Calculations on ruthenium phosphide (Ru2P) (Pnma, orthorhombic) (r2SCAN-relaxed structure, b < a < c) with r2SCAN + Boltzmann transport with a constant mean free path (remark: this method missed its lab check; a component's sign depends on the scattering that is assumed; the bands' parts of the mean Hall coefficient nearly cancel, so unequal scattering could change even its sign) yield an ordinary low-field Hall coefficient RH for B ∥ a at 295 K (negative for electrons) of 2.38 ×10⁻¹⁰ m³/C, a low-field Hall coefficient R0 for H ∥ b at T = 295 K of -5.49 ×10⁻¹⁰ m³/C, an ordinary Hall resistivity per unit field ρH/B at 295 K for weak B along c (negative for electron-like conduction) of -0.289 ×10⁻¹⁰ m³/C and an ordinary ⟨RH⟩ (295 K, B → 0, orientation average) of -1.13 ×10⁻¹⁰ m³/C.
With PBEsol + Boltzmann transport with a constant relaxation time, we obtain for lithium zirconium selenide (LiZrSe2) (P-3m1, trigonal) (relaxed using the r2SCAN functional) (remark: the same calculation in r2SCAN missed its lab check on Hall coefficients for a constant mean free path; the lattice has imaginary phonons at 295 K in one or more functionals; so anisotropic that a polycrystal's value can lie far from the mean) an ordinary low-field Hall coefficient RH for B ∥ a at 295 K (negative for electrons) of 0.243 ×10⁻¹⁰ m³/C, an ordinary Hall resistivity per unit field ρH/B at 295 K for weak B along c (negative for electron-like conduction) of -2.66 ×10⁻¹⁰ m³/C and an ordinary ⟨RH⟩ (295 K, B → 0, orientation average) of -0.724 ×10⁻¹⁰ m³/C.
Calculations on MgNi2Sn (Fm-3m) with RPBE + Boltzmann transport with electron-phonon scattering (remark: the same calculation in r2SCAN missed its lab check on Hall coefficients for a constant mean free path) yield an ordinary RH at 295 K (low-field limit, negative if electron-like) of 0.410 ×10⁻¹⁰ m³/C and a phonon-limited Hall mobility μH at 295 K of 4.2 cm²/(V s).
With r2SCAN + Boltzmann transport with a constant relaxation time, we obtain for eta-phase (Nb3Ni2Si) (relaxed using the r2SCAN functional) (remark: this method missed its lab check on Hall coefficients for a constant mean free path; may not be converged) an ordinary RH at 295 K (low-field limit, negative if electron-like) of -0.832 ×10⁻¹⁰ m³/C.